Calculated properties

We ran r2SCAN+rVV10 on lone Li adatom on a suspended 1H-MoS2 sheet, one layer thick, strained 2% in biaxial tension, with two nearest S vacancies on opposite surfaces (saddle-point geometry for through-sheet diffusion) (remark: the path crosses beside the opening) and found that its perpendicular distance from the mid-plane of the sheet is 0.00 Å, its Bader charge on the Li atom is 0.81 e, its Hirshfeld atomic spin moment, Li is 0.00 μB, its total magnetic moment is 1 μB, its shortest Li–Mo distance d_min is 2.21 Å and its shortest Li–S distance d_min is 2.32 Å. When the gas-phase reaction Ti(NCO)(NMe2)3 → Ti(NMe2)3 + NCO is calculated with PBE0-D3(BJ), the Ti-N internuclear distance to the outgoing ligand in the undissociated reactant is 1.958 Å, the overall Wiberg-Mayer bond order between the leaving ligand and the rest of the complex is 0.65, the relaxed bond force constant k_relaxed for the bond that dissociates is 250 N/m, the total Bader charge of the departing ligand in the reactant complex is -0.73 e and the electronic dissociation energy with fragments kept at their geometries in the reactant is 520 kJ/mol. When rutile TiO2 ((101) film clamped to the lattice of MoO2, space group P1) is calculated with r2SCAN+rVV10 (remark: not checked against measurements), the O contribution to the valence band maximum is 0.94, the Ti contribution to the valence band maximum is 0.06, the titanium character of the conduction-band-edge states is 0.95 and the oxygen character of the conduction-band-edge states is 0.05. We ran HSE06 on r2SCAN geometries on SnO2 (P42/mnm) with Bi on 6.25% of the Sn sites (1.7×10²¹ cm⁻³) (periodic array of neutral dopants, at the undoped r2SCAN lattice, no spin-orbit coupling) (remark: not checked against measurements; the conduction band edge is ill-defined) and found that its change in energy on doping of the lowest component of the split majority-spin conduction band edge is -1.500 eV, its spectral weight of the lowest sublevel of the split conduction band edge (majority spin) is 50 %, its dopant-induced energy shift of the second-lowest level arising from conduction-band-edge splitting in the majority-spin channel is 0.912 eV and its spectral weight of the second-lowest level into which the conduction band edge splits (majority spin) is 48 %. When the reaction H(g) + Cl* → HCl(g) (abstraction by a radical) at a surface C atom on 4H-SiC (000-1) surface with the remaining sites H-covered (with an H-terminated C neighbour, 0.98 nm² supercell) is calculated with ωB97M-V//r2SCAN+rVV10 (remark: r2SCAN+rVV10 missed its lab check on barriers), the forward reaction barrier from the adsorbed state is 0.19 eV, the transition-state energy relative to the separated reactants is 0.24 eV, the reverse activation energy from the adsorbed products is 1.17 eV and the effective energy barrier including the desorption step (largest climb from any state to any later state) is 0.24 eV. When orthorhombic Zr3Cu4Si4 [Immm] (r2SCAN-relaxed structure, a < b < c) is calculated with r2SCAN + Boltzmann transport with a constant mean free path (remark: this method missed its lab check), the low-field Hall coefficient R_0 for H ∥ a at T = 295 K is -1.50 ×10⁻¹⁰ m³/C, the initial slope dρ_H/dB of the ordinary Hall resistivity for B ∥ b at 295 K (negative if electron-like) is 3.11 ×10⁻¹⁰ m³/C, the low-field ordinary Hall coefficient R_H at 295 K for B ∥ c is 6.04 ×10⁻¹⁰ m³/C and the ordinary Hall effect (OHE) coefficient averaged over orientations at 295 K (weak field, negative for electrons) is 2.55 ×10⁻¹⁰ m³/C. We ran r²SCAN on the (31-41) twin in hcp Os (remark: not checked against measurements) and found that its ideal work of separation is 5.79 J m⁻². We ran B2GP-PLYP-D3(BJ)//ωB97X-D3(BJ) on the gas-phase dissociative ionization e⁻ + SnCl2(NMe2)2 → SnCl2(NMe2) + NMe2⁺ + 2 e⁻ (remark: not checked against measurements; a ground state's spin is unsure; the ion is taken intact, though it has a lower isomer) and found that its thermochemical onset at 0 K is 10.98 eV. When the reaction Al(CH3CH(CH2)CH3)I2* → Al(CH3CH(CH2)CH3)I* + I* on Al-terminated θ-CuAl2(001) is calculated with optB88-vdW//rev-vdW-DF2 (remark: the same calculation in rev-vdW-DF2 missed its lab check), the intrinsic activation energy of the surface step, from the adsorbed reactant is 0.20 eV and the TS energy vs. gas-phase reactant is -2.04 eV. When O3 adsorbate on dimerized Si0.5Ge0.5(100), 2×1 reconstruction, every dimer atom carrying exactly one H (molecular adsorbate, areal density 0.82 nm⁻²) is calculated with r2SCAN+rVV10 (remark: one random arrangement of the alloy; at best metastable, as a reacted form is lower in r2SCAN+rVV10; a bond of the surface opens), the deformation energy of the surface is 2.11 eV, the distortion energy of the adsorbate, E_dist,ads is 2.06 eV, the interaction energy between the distorted adsorbate and distorted surface is -7.29 eV, the nonlocal dispersion component of E_ads is -0.16 eV, the zero-point vibrational energy difference upon adsorption is 0.04 eV and the ω_max of the adsorbate (harmonic) is 908 1/cm. When an isolated pair of neutral B and Ta atoms (lowest electronic state found, head-on collision, by centre-of-mass energy) is calculated with scalar-relativistic CCSD(T) (remark: not checked against measurements), the classical turning point at 1000 eV is 0.4135 Å and the classical turning point at 3000 eV is 0.2695 Å. When the RhHF5···AlH2F product complex formed by gas-phase ligand exchange between RhF6 and AlH3 (quartet electronic state) is calculated with ωB97X-D3(BJ), the S_rel (298 K, 1 bar, separated reactants as zero) is -109.0 J/(mol K), the F–Al bond length for the shorter additional bond between the two reactants is 1.75 Å, the Mayer BO (F-Al, shorter additional reactant–reactant bond) is 0.72, the F···Al separation in the longer of the additional bonds joining the reactants is 1.88 Å, the F–Al Mayer bond order (longer extra bond linking the reactants) is 0.50 and the Hirshfeld charge of the first reactant fragment is -0.46 e. We ran r²SCAN on the P_N–N_i pair in GaN (charge state -1) (remark: such values missed their lab check) and found that its N 1s initial-state CLS (binding-energy scale, perfect-crystal reference) of one atom at a distance of 3.6 Å from the defect centre is -0.55 eV, its N 1s initial-state CLS (binding-energy scale, perfect-crystal reference) of one atom at a distance of 3.7 Å from the defect centre is -0.40 eV and its N 1s initial-state CLS (binding-energy scale, perfect-crystal reference) of one atom at a distance of 4.7 Å from the defect centre is -0.50 eV. When a Cl atom (in AlCl2; bonded to Al; accepting an H bond from N; one of 2 alike) of the adsorbed product of the step N-H* + AlCl3 → N-AlCl2* + HCl on Si3N4(0001) (β phase, NH2: 6.0 nm⁻², NH: 6.0 nm⁻²) (adsorbate coverage of 0.67 per nm²) is calculated with r2SCAN+rVV10 (remark: the product may have lower forms), the interatomic distance between bonded Cl and Al atoms is 2.20 Å, the H···A hydrogen-bond length (accepted from N) is 2.39 Å and the Δz above the uppermost heavy atom of the adsorbate-free surface is 2.0 Å. We ran transition-state theory on rev-vdW-DF2//r2SCAN+rVV10 on (cyclopentadienyl)tris(dimethylamido)hafnium adsorbed on a full inhibitor layer of diethyl sulfide (bound by Et2S → C4H9S* + ½ H2; 2.7 per nm²), less one molecule per cell, on clean Cu(111) (1.48 nm² periodic slab model) (remark: not checked against measurements; with estimated vibrations) and found that its Arrhenius activation energy for molecular desorption (250 °C) is 0.69 eV, its log10 of the first-order rate constant for molecular desorption in s⁻¹ at 150 °C is 10.9 and its log10 of the first-order rate constant for molecular desorption in s⁻¹ at 250 °C is 12.5. When an ordered monolayer of the alkene C13H27N (Si-H* + R-CH=CH2 → Si-CH2CH2R*, R = 11-aminoundecyl) on H-terminated Si(100)-(2×1) (one H per dimer atom) (coverage 3.38 molecules nm⁻², 2 per surface cell) is calculated with rev-vdW-DF2 (remark: this kind of calculation missed its lab check), the adlayer thickness from the outermost atom of the uncoated surface to that of the adsorbates, disregarding hydrogen is 10.7 Å.